Calculated properties

With r2SCAN meta-GGA, we obtain for NaCa2In (Fm-3m, #225) a volume per atom of 30.7 Å³ per atom.
With an optimally tuned hybrid, we obtain for BeP2O4F4 (Cc, #9) a calculated Eg of 11.27 eV.